Within RPBE//rev-vdW-DF2, CHC adsorbed on Co/Si-terminated CoSi(100) (remark: the same calculation in rev-vdW-DF2 missed its lab check) is found to have a formation energy relative to CH₄(g) and H₂(g) of 3.77 eV.

an O vacancy in amorphous In-Ga-Zn oxide (In:Ga:Zn = 3:2:1) (mean over 4 sites with 2 In + 1 Ga + 1 Zn around the O site, Fermi level at the conduction band minimum, against ½O2) was studied in DFT-HSE06 (remark: a learned potential made the glass; not checked against measurements), where its ΔEf (charge +2) equals 2.93 eV.